{"formula": "Al2O3 on cation-terminated In0.5Ga0.5As(001)", "case": "O vacancy (charge 0; at the interface; nearest its centre are O at 1.4 Å, Al at 1.8 Å and Ga at 1.9 Å) in a stack", "xc": "PBEsol on HSE06 geometries", "remark": "atoms' shifts narrowly missed their lab check; one small model of the interface; the alloy is an ordered stand-in; includes a wider rearrangement of the stack; its carriers may lie in a trap of the stack's own; atoms move off their sites", "defect-induced Al 2p BE shift in the initial-state approximation (one atom, 3.6 Å from the defect center) [eV]": 0.15, "defect-induced In 3d BE shift in the initial-state approximation (one atom, 4.0 Å from the defect center) [eV]": -0.05, "defect-induced O 1s BE shift in the initial-state approximation (one atom, 4.0 Å from the defect center) [eV]": 0.12, "defect-induced As 3d BE shift in the initial-state approximation (one atom, 4.0 Å from the defect center) [eV]": -0.01, "defect-induced Al 2p BE shift in the initial-state approximation (one atom, 4.1 Å from the defect center) [eV]": 0.96}